At the PET-OMat-S (machine-learned potential) level, the ordered Cd0.5Zn0.5S (11-20) surface (P3m1) (thickness t = 9.8 Å) shows a surface energy σ of 0.29 J/m².
According to LAK, a Pb-on-Tl substitution in PdTl2Cl4 (P4/mmm) (substituted fraction x = 1/8) has a computed largest gap near EF of 1.404 eV and a computed energy separation between the highest filled and lowest empty states of 0.000 eV.
At the PET-OMAD-S (machine-learned potential) level, a Hf-on-Ti substitution (11-fold site) in Pd3Ti2Si2 (R3m) (substituted fraction x = 1/8) shows a substitutional energy of -0.23 eV.
At the DFT (PBE) level, a neutral O vacancy in Cu2Ca3O4Cl2 (I4/mmm) (44-atom supercell, referenced to the pure elements) shows a defect formation enthalpy ΔHf of 2.40 eV.